DFT results

According to r2SCAN+rVV10, the reaction OH* + PhSH → SPh* + H2O (PhSH = benzenethiol) on non-crystalline SiO2 with 4.1 surface OH groups per square nanometer (1.45 nm² cell) (remark: this method missed its lab check on barriers; one patch of a glass that a learned potential made; the slab has a lower form) has an activation barrier from the adsorbed state of 1.83 eV and a transition-state energy relative to the separated reactants of 0.89 eV.
At the RPBE//r2SCAN+rVV10 level, the etch step (*Ge)2(*GeCl)SiCl + HCl(g) → (*Ge)2SiCl2 + *GeHCl (HCl breaking the Si-Ge dimer bond; Ge in place of three of the site's Si neighbours) on Si(100)-(2×1) surface with every surface dimer terminated by one Cl per atom (1.18 nm² cell) (remark: r2SCAN+rVV10 missed its lab check on barriers) shows an activation energy from the adsorbed state of 2.30 eV, a transition-state energy relative to the separated reactants of 2.32 eV and a reverse activation energy of 1.34 eV.